With DFT-r2SCAN, we obtain for Ti₃CuAl₂ (P3m1) a density of electronic states g(E) within roughly 0.2 eV on either side of the Fermi level of 0.956 states/eV per atom, an elastic stiffness c11 of 96.28 GPa, an elastic stiffness c12 of 138.7 GPa, an elastic stiffness c13 of 81.04 GPa, an elastic stiffness c33 of 222.6 GPa and an elastic stiffness c44 of 42.89 GPa. Calculations on Cd₂AuAg (Fm3̄m) with DFT-PBEsol yield a density of electronic states g(E) within roughly 0.2 eV on either side of the Fermi level of 0.245 states/eV per atom, an average v_F of 14.61 10⁵ m/s, an orientationally averaged unscreened plasma frequency of 8.720 eV and a (ρλ)_avg over directions of 9.496 10⁻¹⁶ Ω m².